Pca2₁ Hf0.5Zr0.5O2, (101) thin film under +3% biaxial strain, one quasirandom Hf16Zr16O64 supercell by r2SCAN+rVV10 => average Born effective charge of Hf 5.25 e, average Born effective charge of Zr 5.34 e, average Born effective charge of O -2.65 e
P21/c HfO2, polar-phase (101) in-plane lattice, ε_∥ = -1%, this phase in its lowest-energy epitaxial orientation by r2SCAN+rVV10 (remark: the monoclinic phase is strongly distorted) => average Born effective charge of Hf 5.25 e, average Born effective charge of O -2.62 e